First-principles data

- amorphous In-Ga-Zn oxide (In:Ga:Zn = 1:4:1), Zn atom (bonded to 4 O at 1.92 to 2.08 Å), defect-free, quenched sample 6: r2SCAN with semicore states (remark: such values missed their lab check; a learned potential made the glass) quadrupole coupling C_Q of ⁶⁷Zn -24.0 MHz
- migration of atomic phosphorus into the Rh(211) stepped surface, 1.4 P atoms/nm², from its most stable site on the surface to that 2.15 to 4.3 Å deep: rev-vdW-DF2 (remark: not checked against measurements; a lower route may have been missed) overall barrier (without zero-point energy) 4.10 eV, zero-point correction to the barrier 0.01 eV, rate prefactor (300 °C) 2.5e+12 s⁻¹
- cation-deficient wurtzite AlN with 2.08% of cation sites vacant to compensate Hf on 6.25% of cation sites, (0001) film at -3% biaxial strain, one quasi-random Al44Hf3N48 cell, uniform polarization reversal through the layered hexagonal structure: HSE06 on r2SCAN+rVV10 geometries calculated band gap (at the transition state) 4.0 eV
- CH3OH* → CH2OH* + H*, Ru(10-15), 1.2 chd nm⁻² precoverage, 1.69 nm² cell, chd: 1,3-cyclohexadiene: RPBE//rev-vdW-DF2 (remark: the clean surface's cell may differ in width) energy of the transition state less that on the clean surface, both relative to the gas 0.52 eV
- gas-phase dissociation Hf(OMe)4(OMe2) → Hf(OMe)3(OMe2) + OCH3: r2SCAN-D4//ωB97X-D3(BJ) (remark: not checked against measurements) bond dissociation energy at 0 K 4.90 eV
- reconstructed F-terminated amorphous Al2O3, recoil ejection of Al from the surface, kick along the outward normal to the Al atom, which has 3 Al-O and 1 Al-F bonds to the surface and lies 2.74 Å below the highest atom, 1.11 nm² cell at 0 K, one trajectory after a recoil of 20.64 eV: r2SCAN molecular dynamics (remark: a learned potential made the glass) kinetic energy of the Al along the normal (at 40.81 fs) 5.31 eV, kinetic energy of the Al along the normal (at 48.31 fs) 4.65 eV, kinetic energy of the Al along the normal (at 57.94 fs) 4.07 eV, kinetic energy of the Al along the normal (at 68.18 fs) 3.63 eV
- Si–Si bond cleavage by aqueous NH2O⁻ at the (111)-like SiH-Si corner site of the H-terminated Si10 cage cluster, 3 further explicit waters, etchant at 1 mol/L, associative path: PBE0-D3(BJ)/SMD//B3LYP-D4 (remark: this method missed its lab check; no saddle was found, so a constrained structure stands in for it) Gibbs energy of the second transition state relative to the separated reactants (Si-Si breaks, 25 °C) 59.2 kJ/mol
- wurtzite-structured ZnO(0001) thin film with cobalt (0001) top and bottom electrodes shorted together, 8 cation planes thick, hcp Co strained to fit the film, abrupt single-domain model, planes counted from the interface that the polarization points away from: r2SCAN+rVV10 (remark: not checked against measurements; an electrode reconstructed) density of states at the Fermi level in cation plane 7 0.0071 per eV per cation, density of states at the Fermi level in cation plane 8 0.047 per eV per cation
- CuAu-I ordered InGaAs2, defect pair of a substitutional Te impurity at the As site and a substitutional C impurity at the As site, In and Ga in alternate (001) planes (the real alloy is mostly random), charge 0, atom: Te with 2 Ga at 2.74 to 2.85 Å and 2 In at 2.84 Å, part of the defect: PBEsol ΔSCF on r2SCAN geometries (remark: such values missed their lab check, which had only other elements; one k-point can split like atoms by about 0.3 eV) core-level Te 3d binding-energy shift (relative to Te on As's site at charge +1) -0.31 eV
- Se-substitutional Sc in freestanding ML 2H-WSe2: HSE06 (remark: such sites, shapes and spins missed their lab check) distance from the Sc atom to its nearest neighbour, W (charge -1) 2.76 Å, Bader charge of the Sc atom (charge -1) 1.38 e
- clean Ta(110) surface, Ti atom (in C6H18N3Ti; bonded to 3 N, and to Ta of the surface) of the adsorbed product of the step Ti(NMe2)4 → Ti(NMe2)3* + NMe2*, coverage 0.81 per nm²: r2SCAN on r2SCAN+rVV10 geometries (remark: the product may have lower forms) Bader charge of Ti (ground state) 1.55 e, Bader charge of Ti (with the core hole, counting its charge) 1.12 e, adsorbate's gain of Bader electrons with the core hole (which overstates the charge transfer) 1.24
- amorphous indium gallium zinc oxide (In:Ga:Zn = 4:1:1 in atomic ratio) with interstitial chlorine, charge -1, as a chloride ion, with Cl bonded to In at 2.60 Å, In at 2.66 Å, In at 2.90 Å, In at 2.92 Å: r2SCAN (remark: a learned potential made the glass; a lower form exists) highest harmonic wavenumber of the defect's atoms, with the host held 280 cm-1, Bader charge of that Cl -0.70 e
- the reaction cyclo[CH2CH2CHCHCH]* → CpH* + H* on Al/Ru-terminated RuAl(110): rev-vdW-DF2 C-H distance in the transition state (breaking bond) 1.53 Å, magnitude of the transition state's imaginary frequency (rigid slab) 629 cm-1, net Bader charge on the adsorbate in the transition state -0.63 e, zero-point correction to the forward barrier -0.11 eV
- the gas-phase protolysis BHCl2 + H2 → BH2Cl + HCl: CCSD(T)//ωB97X-D3(BJ) (remark: the same calculation in ωB97M-V missed its lab check on activation energies) activation enthalpy at 298 K (from separated reactants, singlet path) 149.0 kJ/mol
- reaction of [Ge(C2H4NO2)2(OH)2] with H2O in water to give [Ge(C2H4NO2)2(OH)3]⁻ and H⁺, ligand, in any protonation state: glycinate: ωB97M-V/SMD//B3LYP-D4 with 12 explicit outer waters (remark: this method missed its lab check; the method's mean absolute error on like measurements is 1.6 log units) pKa at 25 °C 10.4, standard Gibbs energy of reaction at 25 °C 59.2 kJ/mol
- monoclinic HfO2 [P21/c], Zr on Hf's site next to interstitial Li, charge +1, atom: O with 1 Li at 1.81 Å, 2 Hf at 2.11 Å and 1 Zr at 2.18 Å, 1.8 Å from the defect: r2SCAN ΔSCF (remark: such values missed their lab check) core-level O 1s binding-energy shift (relative to the same site in the perfect crystal) 0.42 eV, core-level O 1s binding-energy shift (relative to the mean over O's sites in the perfect crystal) 0.18 eV, initial-state part of the O 1s shift (relative to the same site in the perfect crystal) 0.38 eV, final-state (screening) part of the O 1s shift (relative to the same site in the perfect crystal) 0.04 eV
- reaction MoH2Cp2* + H* → MoH2(Cp)* + CpH* on Mo(110) precovered with 11.4 H per nm², 1.75 nm² cell: harmonic transition-state theory on r2SCAN+rVV10//rev-vdW-DF2 (remark: the same calculation in rev-vdW-DF2 missed its lab check on clean surfaces' barriers; an adsorbate's ring lies on the surface, and has nearly left its metal; an adsorbed state may be short-lived; the barrier may be far too high, as the path may not begin at the reactant's lowest pose; the barrier may be too low, as DFT didn't follow the whole path; DFT didn't follow the whole path; may be too fast, as any rise to the separated fragments isn't counted) log10 of the forward rate constant in s⁻¹ (200 °C, per site at unit coverages) -9.3, log10 of the forward rate constant in s⁻¹ (300 °C, per site at unit coverages) -5.4, log10 of the forward rate constant in s⁻¹ (400 °C, per site at unit coverages) -2.6
- O2 adsorbed on bare Cu(110), coverage 0.93 per nm², intact: r2SCAN+rVV10 (remark: this method missed its lab check; at best metastable, as a reacted form is lower in r2SCAN+rVV10) adsorption energy (negative if bound) -1.92 eV
- α-quartz SiO2(0001) carrying 9.7 F/nm², where 0.7 O/nm² were each replaced by 2 F, removal of one surface atom as SiF4(g), 1.44 nm² cell: RPBE//r2SCAN+rVV10 (remark: not checked against measurements; an upper bound) removal energy (at the easiest site found, with any ligands taken from the surface) 1.64 eV
- reactant complex of the gas-phase protolysis Cu(acac)2 + H2O2 → Cu(acac)(OOH) + Hacac, doublet; Hacac: acetylacetone (enol), acac: acetylacetonate: ωB97X-D3(BJ) entropy at 298 K and 1 bar relative to the separated reactants -153.8 J/(mol K), total Hirshfeld charge on the first reactant's atoms 0.15 e, net spin population on the first reactant's atoms 1.00
- 4H-SiC, substitutional Mn impurity at the C site, 4H polytype, quasi-cubic (k) C site, charge +1, 2 unpaired electrons, Mn relaxed off the site, like an interstitial beside a vacancy: HSE06 (remark: from a small supercell, whose images affect the defect strongly) on-site force constant of Mn (softest direction) 8.7 eV/Å², on-site force constant of Mn (intermediate direction) 23.0 eV/Å², on-site force constant of Mn (stiffest direction) 23.6 eV/Å²
- Al2O3 film on (0001)-oriented 4H-SiC, Si atom (bonded to 1 H at 1.76 Å and 3 C at 1.83 to 1.87 Å; bonded to the added H; 6.1 Å into the 4H-SiC from the interface at the Si face (0001) of 4H-SiC) at interstitial H (charge +1; 4.6 Å into the 4H-SiC from the interface at the Si face (0001) of 4H-SiC) in a stack: HSE06 ΔSCF (remark: atoms' shifts narrowly missed their lab check; one small model of the interface; the frozen core made Si's shifts 12% too large in test molecules) core-level Si 2p binding-energy shift (relative to the same atom without the defect) 1.16 eV
- extra Sn atom in methyl-doped organosilicate glass (SiCOH) at one CH3 to three Si, mean over cells' lowest sites: PBEsol on r2SCAN geometries (remark: not checked against measurements; the glass is a bond-switching model) transition level above valence band (+2/+1) 2.09 eV, transition level above valence band (+1/0) 2.59 eV
- wurtzite ZnO [#186], substitutional Mn impurity at the Zn site, charge +1, 4 unpaired electrons, no free-carrier scattering, 1e20 defects/cm³, averaged over directions: r2SCAN + T-matrix and Boltzmann transport (remark: this method missed its lab check on dopants that give free carriers; the defect's scattering is probably a little low; leaves out scattering by the defect's spin or reorientation) reduction of the lattice thermal conductivity at 300 K 24 %, added thermal resistivity at 300 K 6.7 m K/kW